Pmc21 MgZnO2 doped with 1.3×10^21 cm^-3 H on O sites (3.12% substitution), ordered alloy, periodic array of neutral dopants, site beside 2 Mg and 2 Zn, at the undoped r2SCAN lattice, site symmetry m, no spin-orbit coupling | TASK on r2SCAN geometries (remark: the same calculation in HSE06 missed its lab check; another form is close in energy, and other methods may prefer it) | Burstein–Moss shift ΔEBM (undoped host, rigid bands, same electron concentration): 1.032 eV | Drude effective mass of the dopant-free host with as many conduction electrons, modelled with rigid bands: 0.515 m0 | unscreened plasma energy of the undoped host in the rigid-band approximation at the same electron concentration: 1.88 eV
wurtzite CdSe, space group P6₃mc (No. 186), doped with Cl at 1.39% of the Se sites (2.4×10^20 cm^-3), neutral dopants in a periodic supercell, lattice constants fixed at the undoped r2SCAN+rVV10 values, without SOC | TASK on r2SCAN geometries (remark: the same calculation in HSE06 missed its lab check) | Burstein–Moss shift ΔEBM (undoped host, rigid bands, same electron concentration): 0.776 eV | Drude effective mass of the dopant-free host with as many conduction electrons, modelled with rigid bands: 0.275 m0 | unscreened plasma energy of the undoped host in the rigid-band approximation at the same electron concentration: 1.11 eV